DFT results

crystal  symmetry  functional  result
As$_3$La$_8$SeTe$_4$  R-3m  r2SCAN+rVV10  DOS at the Fermi level 0.41 per eV per atom
Br$_3$CsLiTl  P2$_1$/m  r2SCAN+rVV10  energy offset between the first and second valence bands 0.08 eV